DFT results

CaIrO3 in Pnma, element: Ir by r2SCAN, calibrated => IS (¹⁹³Ir) -1.28 mm/s